Relaxed structures from a DFT study of an O vacancy near the interface of Hf0.5Zr0.5O2/SiO2 on Si(001)

They can include metastable forms and reference structures, such as a clean host or a free molecule. Learned potentials proposed many of the starting structures, and made any amorphous part.

A periodic cell (H4Hf17O129Si122Zr16, charge +2), relaxed in HSE06:
288
Lattice="10.8885 0 0 0 10.8885 0 1.0861 -0.355 38.0228" pbc="T T T"
O 3.031 8.243 0.008
O 2.931 2.815 0.201
O 8.319 8.103 0.214
Si 9.482 9.236 0.267
Si 2.007 7.034 0.37
Si 1.646 1.776 0.492
Si 7.197 6.967 0.501
Si 4.114 9.385 0.455
Si 7.544 1.776 0.579
Si 9.181 3.583 0.65
Si 3.97 3.733 1.024
Si 0.253 8.13 1.564
Si 8.504 -0.005 1.721
Si 2.847 0.06 1.654
Si 8.3 5.393 1.829
Si 5.642 8.196 1.77
Si 5.814 2.693 1.875
Si 0.107 2.783 1.899
Si 2.929 5.554 1.94
Si 9.774 6.808 3.032
Si 1.523 9.543 3.027
Si 4.232 1.357 3.092
Si 7.033 9.585 3.073
Si 9.778 1.298 3.216
Si 1.483 4.161 3.211
Si 4.362 6.869 3.23
Si 6.977 4.155 3.281
Si 8.397 8.185 4.404
Si 5.649 0.023 4.457
Si 8.381 2.717 4.509
Si 2.903 2.758 4.468
Si 0.162 5.532 4.536
Si 2.906 8.24 4.451
Si 0.247 10.845 4.524
Si 5.639 5.496 4.616
Si 1.586 1.371 5.849
Si 6.99 1.383 5.835
Si 1.567 6.875 5.835
Si 9.731 9.51 5.832
Si 4.28 9.567 5.836
Si 4.248 4.1 5.867
Si 9.727 4.104 5.863
Si 7.064 6.864 5.863
Si 2.945 0.04 7.221
Si 8.366 0.009 7.156
Si 0.215 2.741 7.196
Si 5.637 2.744 7.187
Si 2.902 5.494 7.184
Si 8.381 5.468 7.226
Si 5.662 8.21 7.193
Si 11.089 8.182 7.209
Si 9.71 1.374 8.524
Si 1.562 4.134 8.54
Si 6.989 4.1 8.549
Si 4.289 6.827 8.537
Si 1.563 9.546 8.547
Si 7.028 9.568 8.548
Si 4.312 1.401 8.572
Si 9.743 6.827 8.582
Si 5.692 0.044 9.907
Si 11.051 -0.005 9.871
Si 8.34 2.723 9.891
Si 2.956 2.808 9.88
Si 5.64 5.464 9.904
Si 11.095 5.461 9.924
Si 2.946 8.198 9.896
Si 8.366 8.197 9.916
Si 1.56 1.398 11.103
Si 9.679 4.102 11.226
Si 4.352 9.552 11.229
Si 7.022 1.376 11.324
Si 4.313 4.123 11.314
Si 1.581 6.838 11.252
Si 6.985 6.836 11.252
Si 9.701 9.554 11.304
Si 2.968 0.104 12.425
Si 11.055 2.671 12.455
Si 2.961 5.535 12.634
Si 8.336 5.482 12.597
Si 11.106 8.191 12.607
Si 8.324 -0.023 12.727
Si 5.673 2.745 12.689
Si 5.678 8.2 12.658
Si 1.524 4.058 13.725
Si 1.67 9.624 13.763
Si 9.783 1.34 13.949
Si 4.277 1.324 13.955
Si 7.011 4.143 14.044
Si 9.726 6.834 13.953
Si 4.253 6.937 14.068
Si 6.996 9.497 14.179
Si 2.618 2.532 15.075
Si 10.932 5.199 15.083
Si 0.558 0.201 15.178
Si 8.724 2.99 15.197
Si 3.278 8.786 15.233
Si 5.85 5.784 15.328
Si 5.089 10.412 15.26
Si 8.233 7.865 15.479
O 1.561 1.41 15.614
O 9.839 4.101 15.681
O 7.054 6.784 15.779
H 0.836 5.823 16.163
O 3.046 3.356 16.406
O 8.159 2.218 16.519
O 11.204 10.259 16.571
H 5.366 -0.047 16.66
O 5.109 5.417 16.728
O 2.486 8.653 16.691
O 8.904 8.125 16.962
Si 1.285 9.369 17.537
Si 2.576 3.406 17.95
O 6.461 3.567 17.922
Si 7.849 2.742 18.014
O 10.026 5.941 17.981
O 1.056 4.003 18.07
Si 5.296 4.663 18.132
Si 9.784 7.528 18.195
O 11.221 8.265 18.233
O 9.209 3.505 18.502
O 2.653 1.921 18.554
O 3.81 4.226 18.639
Si 10.49 4.521 18.624
O 1.975 10.269 18.69
O 7.46 1.524 18.972
O 5.916 5.596 19.305
Si 2.058 0.776 19.501
O 9.01 7.752 19.633
O 11.442 1.269 19.883
O 6.652 10.097 19.969
Si 7.524 0.562 20.248
O 10.714 4.768 20.201
O 9.114 0.255 20.449
O 2.927 0.617 20.85
Si 6.359 5.216 20.812
Si 10.379 1.032 21.044
O 7.809 4.586 21.102
Si 9.193 8.004 21.224
Hf 5.992 8.809 21.28
O 5.279 4.17 21.455
O 6.337 6.681 21.524
O 7.068 1.226 21.64
O 10.36 8.966 21.6
O 3.257 5.776 21.695
Zr 9.712 4.483 21.798
O 10.022 2.417 21.887
O 4.153 8.252 21.948
O 7.842 8.577 22.029
O 9.328 6.607 22.095
O 2.837 3.176 22.18
Si 3.89 4.382 22.211
O 1.556 7.709 22.166
O 11.037 0.295 22.337
Si 3.016 7.197 22.401
O 5.434 10.257 22.582
Hf 3.113 1.06 22.75
Zr 0.693 9.242 23.122
O 11.273 4.813 23.152
Zr 7.57 6.638 23.337
O 2.587 9.991 23.284
Hf 6.573 0.864 23.518
O 4.867 1.927 23.562
O 1.578 1.843 23.735
Hf 10.425 1.566 23.926
O 3.845 4.595 23.873
O 6.456 5.017 23.864
O 8.4 1.988 24.016
O 8.844 4.88 23.955
O 3.329 7.204 24.074
O 5.869 7.603 24.101
Zr 4.438 9.197 24.122
Hf 1.838 3.851 24.164
Zr 10.417 6.036 24.736
O 11.458 7.846 24.687
O 10.63 -0.228 24.768
O 8.709 7.446 24.813
O 6.23 10.165 24.901
Zr 7.503 3.624 25.041
Hf 5.029 5.928 25.023
O 3.696 0.34 25.107
O 10.982 3.09 25.261
O 6.551 1.696 25.527
O 1.373 5.49 25.464
Zr 4.519 2.216 25.697
O 2.686 3.032 25.909
O 5.575 4.029 25.988
Hf 2.133 7.331 26.022
O 3.686 8.78 26.041
O 6.695 6.275 26.377
O 3.743 6.056 26.55
O 8.629 9.751 26.548
O 9.789 5.999 26.633
Hf 8.303 7.575 26.808
Hf 10.534 10.451 26.797
Zr 6.839 10.628 26.75
O 1.456 0.802 26.936
O 7.978 3.748 26.95
O 1.26 9.138 26.901
Zr 3.021 10.485 26.919
O 9.946 1.479 27.09
Hf 0.915 2.744 27.121
O 4.685 0.932 27.37
O 6.522 8.814 27.602
Zr 6.494 4.932 27.936
O 1.858 6.869 28.073
O 9.969 7.921 28.071
O 7.264 1.132 28.189
O 10.39 3.908 28.251
Hf 8.86 2.51 28.399
O 2.221 3.768 28.362
O 4.889 3.682 28.536
Zr 3.343 5.488 28.514
O 8.042 6.156 28.595
Hf 9.978 5.877 28.766
O 5.192 6.416 28.892
O 2.765 9.68 28.901
O 10.597 10.325 28.927
Zr 0.828 8.523 29.013
Zr 5.574 1.856 29.166
Hf 5.762 8.345 29.427
O 0.929 1.836 29.535
O 7.296 3.457 29.455
O 5.354 10.453 29.666
O 3.727 1.491 29.972
Hf 2.366 2.987 30.233
O 11.06 6.971 30.185
O 9.234 1.842 30.305
O 2.869 5.139 30.419
O 7.369 8.243 30.435
Zr 10.858 0.472 30.632
Hf 3.559 10.334 30.554
O 9.58 4.623 30.841
O 4.4 8.471 30.96
O 0.99 9.392 30.958
O 5.885 2.387 31.258
Zr 7.977 3.226 31.417
O 2.119 0.836 31.795
O 1.105 3.693 31.752
Si 7.731 8.44 31.988
O 3.546 3.4 32.05
Si 10.62 4.493 32.054
O 7.077 4.894 32.141
O 9.2 7.908 32.249
Hf 11.186 7.883 32.19
O 9.898 0.126 32.392
Si 4.907 2.73 32.449
O 2.433 7.26 32.364
O 7.472 9.98 32.396
Zr 2.523 5.234 32.505
O 7.831 1.737 32.724
O 11.26 5.834 32.677
O 6.553 7.594 32.824
O 3.529 9.946 32.867
Si 8.419 0.268 33.01
O 4.787 5.956 33.016
Hf 4.149 7.948 33.025
Si 2.833 0.465 33.182
O 9.832 3.595 33.188
Si 6.436 5.941 33.157
O 4.335 1.359 33.407
O 5.482 3.369 33.838
O 11.233 8.706 34.008
O 2.001 0.731 34.506
O 2.484 5.218 34.477
O 8.225 0.089 34.64
O 7.25 5.84 34.568
Si 4.891 2.234 34.838
Si 9.988 3.439 34.834
O 3.5 7.618 34.891
O 11.495 2.835 35.215
O 8.768 2.527 35.348
O 9.323 7.448 35.34
O 9.663 4.9 35.415
Si 10.816 8.128 35.444
O 3.473 2.575 35.504
Si 2.52 6.464 35.511
Si 7.796 1.268 35.641
O 6.14 1.58 35.584
Si 1.929 1.939 35.598
Si 8.522 6.065 35.567
O 11.909 6.998 35.824
O 10.841 9.204 36.698
O 2.956 5.887 36.98
O 1.919 1.297 37.074
O 7.865 6.008 37.056
O 8.045 0.868 37.17
H 10.722 3.646 37.333
H 5.825 9.594 37.252

A periodic cell (H4Hf17O129Si122Zr16, charge +1, net moment 1 μB), relaxed in HSE06:
288
Lattice="10.8885 0 0 0 10.8885 0 1.0861 -0.355 38.0228" pbc="T T T"
O 2.92 2.796 0.137
O 8.323 8.103 0.203
Si 9.473 9.249 0.282
Si 2.023 7.033 0.406
Si 1.669 1.796 0.486
Si 7.198 6.971 0.51
Si 4.107 9.39 0.467
Si 7.483 1.806 0.63
Si 4.095 3.879 0.573
Si 9.169 3.569 0.66
Si 0.25 8.134 1.568
Si 8.484 0.008 1.722
Si 2.849 0.071 1.663
Si 5.7 2.741 1.839
Si 8.297 5.389 1.83
Si 5.638 8.192 1.776
Si 0.117 2.784 1.893
Si 2.993 5.485 1.854
Si 9.78 6.796 3.029
Si 1.528 9.541 3.023
Si 4.265 1.348 3.085
Si 7.038 9.572 3.077
Si 9.786 1.295 3.206
Si 6.953 4.126 3.248
Si 1.528 4.171 3.163
Si 4.348 6.833 3.196
Si 5.64 0.002 4.449
Si 2.918 2.746 4.438
Si 2.911 8.218 4.431
Si 8.404 8.17 4.401
Si 8.374 2.709 4.486
Si 0.185 5.506 4.506
Si 0.252 10.841 4.519
Si 5.643 5.484 4.594
Si 1.596 1.373 5.831
Si 6.989 1.368 5.816
Si 4.249 4.09 5.848
Si 9.731 4.094 5.837
Si 1.566 6.861 5.817
Si 4.284 9.542 5.826
Si 9.734 9.504 5.825
Si 7.061 6.85 5.851
Si 8.366 0.003 7.146
Si 2.948 0.028 7.201
Si 0.216 2.732 7.178
Si 5.64 2.735 7.169
Si 2.906 5.484 7.168
Si 8.386 5.456 7.208
Si 0.205 8.171 7.196
Si 5.663 8.192 7.186
Si 9.715 1.366 8.511
Si 1.564 4.124 8.525
Si 6.993 4.088 8.533
Si 4.292 6.812 8.529
Si 1.568 9.537 8.533
Si 7.029 9.557 8.536
Si 4.315 1.39 8.556
Si 9.745 6.817 8.568
Si 5.694 0.034 9.896
Si 11.055 -0.014 9.859
Si 8.344 2.713 9.88
Si 2.958 2.796 9.866
Si 5.643 5.449 9.893
Si 11.099 5.452 9.912
Si 2.949 8.188 9.885
Si 8.368 8.187 9.904
Si 1.563 1.389 11.094
Si 9.683 4.093 11.216
Si 1.584 6.829 11.243
Si 6.986 6.826 11.241
Si 4.354 9.544 11.22
Si 7.025 1.367 11.313
Si 4.315 4.112 11.303
Si 9.705 9.545 11.293
Si 2.969 0.095 12.419
Si 11.058 2.662 12.447
Si 2.964 5.525 12.626
Si 8.339 5.474 12.587
Si 5.68 8.19 12.649
Si 11.108 8.182 12.599
Si 8.328 -0.031 12.718
Si 5.676 2.736 12.68
Si 1.526 4.049 13.72
Si 1.671 9.616 13.76
Si 4.28 1.316 13.948
Si 9.785 1.333 13.943
Si 9.728 6.825 13.947
Si 7.014 4.135 14.036
Si 4.255 6.928 14.062
Si 6.999 9.488 14.17
Si 2.621 2.523 15.07
Si 10.933 5.189 15.076
Si 0.561 0.195 15.173
Si 8.726 2.984 15.191
Si 3.282 8.78 15.228
Si 5.855 5.777 15.321
Si 5.093 10.404 15.252
Si 8.235 7.857 15.472
O 1.564 1.403 15.618
O 9.841 4.094 15.686
O 7.057 6.777 15.784
H 0.833 5.813 16.162
O 3.049 3.343 16.409
O 8.16 2.218 16.521
O 11.207 10.259 16.574
H 5.368 -0.059 16.654
O 5.119 5.407 16.728
O 2.493 8.654 16.695
O 8.906 8.118 16.961
Si 1.29 9.368 17.535
Si 2.58 3.4 17.95
O 6.465 3.561 17.943
Si 7.855 2.738 18.015
O 10.03 5.939 17.993
O 1.061 3.999 18.079
Si 5.3 4.659 18.133
Si 9.788 7.528 18.193
O 11.225 8.264 18.234
O 9.214 3.501 18.509
O 2.653 1.919 18.568
O 3.813 4.222 18.641
Si 10.495 4.517 18.628
O 1.974 10.266 18.698
O 7.473 1.517 18.977
O 5.914 5.594 19.311
Si 2.057 0.772 19.509
O 9.016 7.756 19.636
O 11.441 1.264 19.895
O 6.652 10.099 19.98
O 10.716 4.761 20.208
Si 7.525 0.563 20.257
O 9.113 0.252 20.471
Si 6.359 5.215 20.817
O 2.924 0.615 20.862
Si 10.38 1.031 21.059
O 7.81 4.585 21.11
Si 9.196 8.004 21.227
Hf 5.994 8.809 21.289
O 5.279 4.172 21.465
O 6.338 6.681 21.53
O 7.064 1.231 21.647
O 10.362 8.964 21.613
O 3.257 5.778 21.705
Zr 9.715 4.483 21.805
O 10.025 2.416 21.899
O 4.153 8.254 21.952
O 7.844 8.576 22.034
O 9.329 6.606 22.098
O 2.838 3.177 22.191
Si 3.89 4.384 22.221
O 1.557 7.711 22.176
O 11.037 0.295 22.352
Si 3.018 7.2 22.409
O 5.437 10.258 22.591
Hf 3.113 1.062 22.761
Zr 0.693 9.242 23.135
O 11.273 4.812 23.163
Zr 7.572 6.639 23.345
O 2.588 9.991 23.294
Hf 6.574 0.867 23.528
O 4.868 1.929 23.571
O 1.578 1.845 23.744
Hf 10.426 1.567 23.942
O 3.845 4.599 23.883
O 6.457 5.02 23.87
O 8.401 1.99 24.025
O 8.845 4.882 23.965
O 3.332 7.207 24.081
O 5.871 7.607 24.107
Zr 4.44 9.2 24.132
Hf 1.838 3.852 24.178
O 11.458 7.846 24.696
O 10.629 -0.228 24.782
Zr 10.417 6.037 24.75
O 8.71 7.448 24.822
O 6.231 10.17 24.911
Hf 5.031 5.931 25.032
O 3.697 0.342 25.112
Zr 7.503 3.627 25.052
O 10.985 3.09 25.275
O 6.552 1.701 25.535
O 1.375 5.492 25.474
Zr 4.521 2.216 25.711
O 2.688 3.031 25.919
O 5.575 4.032 25.992
Hf 2.135 7.333 26.035
O 3.687 8.782 26.049
O 6.697 6.277 26.384
O 9.789 6.003 26.644
O 3.745 6.06 26.556
O 8.626 9.755 26.56
Hf 8.303 7.578 26.82
Hf 10.532 10.452 26.815
Zr 6.835 10.633 26.765
O 1.457 0.802 26.94
O 1.26 9.14 26.908
Zr 3.02 10.486 26.931
O 7.98 3.752 26.957
O 9.945 1.481 27.103
Hf 0.917 2.744 27.143
O 4.689 0.93 27.377
O 6.517 8.818 27.608
Zr 6.496 4.935 27.948
O 1.865 6.877 28.081
O 9.969 7.928 28.08
O 7.266 1.138 28.199
O 10.391 3.916 28.257
Hf 8.863 2.515 28.416
O 2.227 3.772 28.368
O 4.894 3.685 28.541
Zr 3.346 5.492 28.529
O 8.041 6.166 28.603
Hf 9.977 5.882 28.786
O 5.197 6.418 28.899
O 2.766 9.686 28.906
O 10.6 10.331 28.939
Zr 0.829 8.527 29.028
Zr 5.578 1.862 29.186
Hf 5.759 8.352 29.44
O 0.93 1.846 29.525
O 7.299 3.464 29.464
O 5.358 10.464 29.676
O 3.726 1.499 29.973
Hf 2.364 2.995 30.246
O 11.065 6.975 30.188
O 9.243 1.854 30.314
O 2.866 5.144 30.422
O 7.369 8.257 30.439
Zr 10.867 0.482 30.648
Hf 3.559 10.342 30.564
O 9.582 4.641 30.835
O 4.394 8.478 30.958
O 0.992 9.399 30.966
O 5.879 2.401 31.267
Zr 7.978 3.238 31.439
O 2.111 0.853 31.79
O 1.098 3.7 31.757
Si 7.733 8.444 31.996
O 3.545 3.41 32.053
Si 10.614 4.505 32.057
O 7.068 4.905 32.139
O 9.201 7.907 32.241
Hf 11.189 7.894 32.214
O 9.897 0.135 32.395
O 2.431 7.268 32.368
O 7.479 9.983 32.407
Si 4.9 2.733 32.465
Zr 2.522 5.241 32.528
O 7.827 1.735 32.715
O 11.258 5.842 32.681
O 6.549 7.602 32.823
O 3.518 9.959 32.85
Si 8.42 0.274 33.026
O 4.782 5.968 33.017
Hf 4.142 7.958 33.042
Si 2.827 0.482 33.183
O 9.811 3.606 33.177
Si 6.431 5.949 33.165
O 4.327 1.367 33.406
O 5.475 3.378 33.848
O 11.218 8.732 34.011
O 1.984 0.731 34.498
O 2.485 5.241 34.483
O 8.229 0.103 34.65
O 7.249 5.85 34.566
Si 9.972 3.445 34.836
Si 4.881 2.252 34.864
O 3.49 7.634 34.89
O 11.477 2.833 35.194
O 8.74 2.542 35.328
O 9.312 7.462 35.32
O 9.66 4.915 35.398
O 3.442 2.589 35.475
Si 2.51 6.483 35.533
Si 10.8 8.149 35.454
O 6.128 1.561 35.571
Si 1.908 1.933 35.607
Si 8.519 6.077 35.574
Si 7.788 1.276 35.664
O 11.892 7.01 35.797
O 10.832 9.216 36.702
O 2.933 5.913 36.992
O 1.902 1.286 37.071
O 7.87 6.023 37.054
O 8.045 0.887 37.184
H 10.699 3.621 37.334
H 5.829 9.6 37.267
O 4.109 7.903 38.018

A periodic cell (H4Hf17O129Si122Zr16), relaxed in HSE06:
288
Lattice="10.8885 0 0 0 10.8885 0 1.0861 -0.355 38.0228" pbc="T T T"
Si 4.034 3.787 0.084
O 2.832 2.67 0.15
O 8.334 8.094 0.212
Si 9.471 9.254 0.274
Si 1.569 1.685 0.418
Si 2.026 7.039 0.371
Si 4.115 9.381 0.427
Si 7.213 6.962 0.513
Si 7.53 1.781 0.585
Si 9.189 3.56 0.627
Si 0.257 8.129 1.54
Si 2.824 0.029 1.619
Si 5.662 2.779 1.589
Si 3.078 5.409 1.633
Si 8.496 -0.001 1.726
Si 5.644 8.185 1.748
Si 8.317 5.371 1.806
Si 0.107 2.738 1.862
Si 4.278 1.376 2.945
Si 1.597 4.14 3.028
Si 9.8 6.78 2.994
Si 1.536 9.507 3.002
Si 6.914 4.081 3.13
Si 4.349 6.761 3.092
Si 7.045 9.557 3.051
Si 9.791 1.273 3.201
Si 5.636 0.024 4.363
Si 2.943 2.726 4.357
Si 8.345 2.689 4.42
Si 0.243 5.469 4.411
Si 8.417 8.15 4.366
Si 2.923 8.154 4.363
Si 5.651 5.446 4.518
Si 0.268 10.816 4.495
Si 9.745 4.075 5.744
Si 4.294 9.524 5.736
Si 6.985 1.349 5.772
Si 1.621 1.36 5.774
Si 4.259 4.066 5.792
Si 1.579 6.825 5.77
Si 7.066 6.817 5.79
Si 9.743 9.482 5.794
Si 2.963 -0.001 7.14
Si 8.367 -0.016 7.104
Si 0.221 2.714 7.112
Si 5.643 2.716 7.129
Si 8.408 5.433 7.143
Si 2.919 5.456 7.124
Si 5.671 8.178 7.118
Si 0.216 8.14 7.153
Si 9.724 1.35 8.462
Si 4.321 1.363 8.512
Si 1.566 4.1 8.478
Si 7.011 4.069 8.482
Si 4.303 6.799 8.477
Si 9.752 6.791 8.526
Si 1.581 9.515 8.485
Si 7.033 9.533 8.492
Si 11.065 -0.033 9.813
Si 8.357 2.696 9.841
Si 2.959 2.77 9.824
Si 5.658 5.435 9.844
Si 2.961 8.17 9.845
Si 5.701 0.011 9.859
Si 11.106 5.429 9.875
Si 8.374 8.163 9.865
Si 1.566 1.368 11.063
Si 9.691 4.073 11.189
Si 1.594 6.811 11.206
Si 6.994 6.803 11.211
Si 4.361 9.525 11.191
Si 7.035 1.348 11.277
Si 4.324 4.096 11.257
Si 9.714 9.526 11.252
Si 2.973 0.077 12.393
Si 11.066 2.643 12.426
Si 5.684 2.722 12.645
Si 2.976 5.508 12.594
Si 8.344 5.452 12.567
Si 5.688 8.169 12.623
Si 11.117 8.164 12.566
Si 8.338 -0.05 12.684
Si 1.538 4.034 13.697
Si 1.674 9.598 13.738
Si 4.284 1.307 13.92
Si 9.787 1.316 13.924
Si 9.736 6.81 13.921
Si 7.016 4.114 14.022
Si 4.262 6.912 14.046
Si 7.012 9.468 14.142
Si 2.63 2.515 15.06
Si 10.938 5.172 15.053
Si 0.566 0.179 15.153
Si 8.726 2.96 15.187
Si 3.288 8.774 15.213
Si 5.105 10.393 15.218
Si 5.861 5.762 15.315
Si 8.252 7.842 15.461
O 1.572 1.388 15.584
O 9.844 4.077 15.654
O 7.072 6.761 15.756
H 0.831 5.793 16.144
O 3.043 3.323 16.408
O 8.18 2.2 16.528
H 5.383 -0.067 16.619
O 11.219 10.257 16.561
O 5.133 5.411 16.73
O 2.511 8.674 16.687
O 8.919 8.1 16.95
Si 1.304 9.379 17.536
O 6.484 3.562 17.91
Si 7.87 2.735 18.023
Si 2.586 3.393 17.957
O 10.048 5.94 18.003
O 1.073 4.007 18.087
Si 5.32 4.656 18.137
Si 9.801 7.529 18.2
O 11.24 8.265 18.217
O 9.229 3.504 18.497
O 2.649 1.918 18.585
O 3.83 4.212 18.628
Si 10.507 4.52 18.652
O 1.975 10.278 18.703
O 7.474 1.535 19.003
O 5.934 5.576 19.32
Si 2.058 0.774 19.543
O 9.038 7.778 19.639
O 11.44 1.26 19.923
O 6.643 10.123 20.014
O 10.717 4.756 20.228
Si 7.521 0.585 20.296
O 9.11 0.275 20.497
Si 6.371 5.228 20.841
O 2.926 0.622 20.891
Si 10.38 1.045 21.096
O 7.82 4.59 21.127
Si 9.21 8.023 21.238
Hf 5.996 8.836 21.34
O 5.28 4.198 21.49
O 6.355 6.703 21.531
O 10.383 8.977 21.62
O 7.062 1.252 21.683
O 3.26 5.798 21.731
Zr 9.725 4.498 21.848
O 10.032 2.436 21.924
O 4.151 8.274 21.95
O 7.863 8.599 22.046
O 9.334 6.622 22.099
O 2.855 3.187 22.219
O 1.56 7.725 22.212
Si 3.892 4.405 22.255
O 11.029 0.308 22.388
Si 3.026 7.223 22.438
O 5.434 10.288 22.635
Hf 3.133 1.082 22.804
O 11.282 4.816 23.199
Zr 0.696 9.261 23.17
O 2.591 10.008 23.324
Zr 7.586 6.668 23.37
Hf 6.581 0.891 23.581
O 4.88 1.953 23.622
O 1.589 1.856 23.771
O 3.843 4.629 23.911
O 6.467 5.053 23.885
Hf 10.435 1.585 23.993
O 8.854 4.909 23.983
O 8.408 2.016 24.053
O 3.347 7.239 24.108
O 5.881 7.643 24.107
Hf 1.846 3.861 24.238
Zr 4.442 9.235 24.186
O 11.469 7.864 24.73
O 10.629 -0.214 24.809
Zr 10.424 6.057 24.792
O 8.719 7.476 24.841
O 6.235 10.199 24.959
O 3.707 0.356 25.145
Zr 7.508 3.653 25.087
Hf 5.039 5.959 25.053
O 11.002 3.094 25.324
O 1.383 5.512 25.51
O 6.571 1.724 25.581
Zr 4.535 2.224 25.789
O 2.704 3.042 25.964
O 5.584 4.056 25.996
Hf 2.147 7.348 26.081
O 3.699 8.798 26.093
O 6.698 6.302 26.393
O 3.757 6.07 26.581
O 8.621 9.783 26.599
O 9.785 6.028 26.669
Zr 6.826 -0.218 26.831
O 1.463 0.806 26.942
Hf 8.301 7.609 26.85
O 1.268 9.149 26.949
Hf 10.532 10.472 26.856
O 7.982 3.776 26.989
Zr 3.024 10.498 26.985
O 9.939 1.497 27.145
Hf 0.928 2.744 27.231
O 4.709 0.921 27.418
O 6.522 8.835 27.641
Zr 6.494 4.952 27.962
O 1.894 6.899 28.123
O 9.96 7.945 28.115
O 7.268 1.174 28.255
O 10.388 3.949 28.279
O 2.246 3.785 28.412
Hf 8.872 2.536 28.478
O 4.914 3.684 28.529
Zr 3.35 5.495 28.572
O 8.022 6.197 28.615
Hf 9.955 5.892 28.831
O 5.2 6.428 28.925
O 10.613 10.357 28.948
O 2.771 9.727 28.966
Zr 11.707 8.542 29.066
Zr 5.609 1.919 29.303
O 0.919 1.89 29.459
O 7.287 3.485 29.506
Hf 5.77 8.357 29.473
O 5.406 10.489 29.725
O 3.744 1.527 29.988
O 11.065 6.962 30.206
Hf 2.362 2.98 30.307
O 9.253 1.896 30.359
O 2.915 5.104 30.463
O 7.37 8.222 30.474
Hf 3.61 10.385 30.606
Zr 10.882 0.513 30.674
O 9.541 4.687 30.834
O 4.418 8.499 30.987
O 0.896 9.387 30.981
O 5.83 2.564 31.389
Zr 7.91 3.279 31.508
O 1.979 0.884 31.697
O 1.052 3.716 31.738
Si 7.714 8.441 32.033
Si 10.576 4.526 32.05
O 3.496 3.403 32.201
O 7.087 4.975 32.206
Hf 11.162 7.889 32.234
O 2.399 7.242 32.346
O 9.175 7.888 32.29
O 9.882 0.142 32.389
O 7.472 9.991 32.393
Zr 2.508 5.21 32.559
O 7.81 1.741 32.728
Si 4.83 2.648 32.685
O 11.226 5.841 32.708
O 3.236 9.878 32.783
O 6.52 7.636 32.875
Si 8.406 0.28 33.022
O 4.273 1.158 33.037
Hf 4.061 7.986 33.045
Si 2.768 0.512 33.092
O 4.746 5.995 33.063
O 9.781 3.62 33.171
Si 6.388 5.989 33.213
O 5.406 3.351 34.046
O 11.187 8.728 34.031
O 1.928 0.806 34.403
O 2.431 5.257 34.509
O 8.23 0.098 34.64
O 7.18 5.874 34.634
Si 9.992 3.461 34.828
O 3.41 7.67 34.905
O 11.507 2.9 35.182
O 8.804 2.528 35.353
O 9.634 4.93 35.385
O 9.262 7.481 35.356
O 3.458 2.571 35.48
Si 2.447 6.508 35.531
Si 10.755 8.16 35.465
Si 1.94 1.957 35.554
Si 5.092 2.848 35.612
Si 8.491 6.079 35.583
Si 7.828 1.269 35.674
O 6.228 1.643 35.698
O 11.83 7.016 35.843
O 10.803 9.239 36.706
O 1.834 1.233 36.999
O 2.895 5.917 36.975
O 7.865 5.991 37.08
O 8.218 0.78 37.151
H 5.851 9.605 37.244
H 10.752 3.623 37.317
O 4.123 7.893 37.972
